With HSE06, we obtain for chalcopyrite cadmium silicon arsenide a density of 5.037 g/cm³, a mean distance to the nearest neighbour of 2.435 Å, a lattice constant a of 5.914 Å, a lattice constant c of 10.95 Å and a mean distance from Cd to its 4 nearest neighbours of 2.651 Å. Measurements on CdSiAs2 (I-42d) find a density of 5.12 g/cm³ (chalcopyrite, 298 K, X-ray) and a = 5.884, c = 10.882 Å (chalcopyrite, 298 K).
With HSE06, we obtain for Hf1 Pb1 S4 Sr1 [No. 65] a density of 5.550 g/cm³, a mean distance to the nearest neighbour of 2.573 Å, a lattice constant a of 6.935 Å, a lattice constant b of 14.99 Å, a lattice constant c of 6.924 Å and a mean distance from Pb to its 9 nearest neighbours of 3.325 Å.
Calculations on Co3 Ge4 Ir1 Ta4 [No. 6] with r²SCAN yield a density of 13.44 g/cm³, a mean distance to the nearest neighbour of 2.452 Å, a lattice constant a of 6.330 Å, a lattice constant b of 3.758 Å, a lattice constant c of 7.183 Å and a β of the conventional cell of 90.35 °.
With PBEsol, we obtain for ordered K2LiAl0.5Ga0.5P2 [No. 23] a density of 2.393 g/cm³, a mean distance to the nearest neighbour of 2.728 Å, a lattice constant a of 6.080 Å, a lattice constant b of 6.083 Å, a lattice constant c of 14.66 Å and a mean distance from Al to its 4 nearest neighbours of 2.423 Å.
Calculations on Au6 Cu2 In1 [No. 71] with r²SCAN yield a density of 15.73 g/cm³, a mean distance to the nearest neighbour of 2.753 Å, a lattice constant a of 3.672 Å, a lattice constant b of 8.948 Å, a mean distance from Cu to its 12 nearest neighbours of 2.840 Å and a mean distance from Au to its 12 nearest neighbours of 2.892 Å.
Calculations on Mo1 O8 W1 Zr1 [No. 156] with HSE06+D3 yield a density of 4.523 g/cm³, a mean distance to the nearest neighbour of 1.782 Å, a lattice constant a of 5.874 Å, a lattice constant c of 6.131 Å, a mean distance from Mo to its 4 nearest neighbours of 1.755 Å and a mean distance from W to its 4 nearest neighbours of 1.775 Å.
Calculations on ordered BaIn0.5Ga0.5Bi [No. 6] with r²SCAN yield a density of 6.747 g/cm³, a mean distance to the nearest neighbour of 3.101 Å, a mean distance from Ga to its 6 nearest neighbours of 3.148 Å and a mean distance from In to its 6 nearest neighbours of 3.258 Å.
With PBEsol, we obtain for Hf1 Nb1 O6 Pb2 [No. 225] a density of 9.606 g/cm³, a mean distance to the nearest neighbour of 2.187 Å, a lattice constant a of 8.146 Å and a mean distance from Pb to its 12 nearest neighbours of 2.880 Å.